First-principles data

Q: What does HSE06 (partly with r²SCAN force constants) + T-matrix and Boltzmann transport give for a Sb substitutional on Ga in monoclinic Ga2O3 (octahedral Ga site, neutral charge state, defect concentration 1 × 10²⁰ cm⁻³, directionally averaged) (remark: the same calculation in r2SCAN missed its lab check; probably a little high, from the phonon mesh)?
A: The loss of lattice thermal conductivity (LTC) at room temperature is 23 % and the defect-induced thermal resistivity at room temperature is 18 m K/kW.

Task: estimate the HSE06 (partly with r²SCAN force constants) + T-matrix and Boltzmann transport result for interstitial W in C (Fd-3m) (neutral, 1e20 defects/cm³) (remark: the same calculation in r2SCAN missed its lab check; from a small supercell, whose images affect the defect strongly).
Answer: loss of lattice thermal conductivity (LTC) at room temperature 86 % and defect-induced thermal resistivity at room temperature 2.4 m K/kW